Computed values

one Nb atom on free-standing monolayer 1H-MoS2 with a vacancy of one Mo and three of its S neighbours (cut from the upper face) (at the transition state for passing through) was studied in r²SCAN+rVV10, where its sheet deformation energy equals 0.96 eV.
SiC (space group P63mc) (4H polytype, in biaxial tension in (10-10), equal strains in the plane, free along its normal) was studied in HSE06 on r²SCAN geometries (remark: past the first instability in r2SCAN; on a coarse k-mesh that may miss the band edges), where its bandgap at the r2SCAN peak stress equals 1.43 eV.
Within PBE0-D3(BJ)//ωB97X-D3(BJ), the gas-phase dissociative electron attachment e⁻ + C6H6 → Ph⁻ + H (parent molecule: benzene) (remark: not checked against measurements) is found to have a thermodynamic threshold energy at 0 K of 3.74 eV.
Interstitial nitrogen in quartz (silica) (space group P3221) (net spin 0 μB at charge -1 and 1 μB at charge -2, in a metastable form at charge -1) was studied in HSE06 (remark: a lower electronic state was found; one charge is never the lowest (negative U); one vibration describes it poorly; such values missed their lab check), where its Huang-Rhys parameter for charge state -1, from the relaxed geometry of charge state -2 equals 110, its effective mode energy in charge state -1, one-dimensional -1/-2 configuration coordinate equals 26 meV, its effective mode energy in charge state -2, one-dimensional -1/-2 configuration coordinate equals 39 meV and its luminescence band width at 0 K for capture of a hole by the defect with charge -2 equals 0.70 eV.
the reaction SiBrI2* → SiI2* + Br* on Si/Ti-terminated C54-TiSi2(131) (axes a < b < c) was studied in optB88-vdW//rev-vdW-DF2 (remark: not checked against measurements), where its energy change of the surface reaction, each species adsorbed on its own equals -0.47 eV.
Within HSE06 on r²SCAN geometries, an O atom (bonded to 1 In, 1 Ga and 1 Zn; 3.29 Å from the defect) at an O vacancy (charge 0; the missing O was bonded to 1 In, 1 Ga and 2 Zn; nearest metals In at 1.5 Å, Zn at 2.2 Å, Zn at 2.3 Å, Ga at 2.7 Å and Zn at 3.5 Å) in amorphous oxide with a metal composition of In:Ga:Zn = 1:1:2 (remark: such values missed their lab check; a learned potential made the glass; the sign means little, as η is near 1) is found to have a C_Q(¹⁷O) of -3.10 MHz.
Within r2SCAN, an O atom (bonded to 2 In and 1 Zn; 3.43 Å from the defect) at interstitial H (charge +1; as a hydroxyl; nearest metals In at 2.6 Å, Zn at 2.6 Å, In at 2.6 Å, Ga at 2.7 Å and Zn at 2.9 Å) in amorphous InGaZnO4 generated with a cooling rate of 3 K/ps (remark: not checked against measurements; a learned potential made the glass; includes a lasting rearrangement of the glass; without the cell's charged background, about 0.2 eV higher per unit of positive charge; with the core hole its sign may differ) is found to have an initial-state O 1s core-level binding energy shift relative to the O average in the defect-free film of -0.51 eV and a ΔE_B(O 1s, initial state) with respect to the same site in the defect-free cell of 0.05 eV.
Within HSE06 on r²SCAN geometries, a Ga atom (bonded to 5 O; 3.44 Å from the defect) at an O vacancy (charge 0; the missing O was bonded to 3 Ga; nearest metals Ga at 1.5 Å, Ga at 1.6 Å, Ga at 2.2 Å, Ga at 3.4 Å and Ga at 3.5 Å) in Ga2O3 in the amorphous state (remark: such values missed their lab check; a learned potential made the glass) is found to have a ⁷¹Ga NMR quadrupolar coupling parameter C_Q of 15.3 MHz.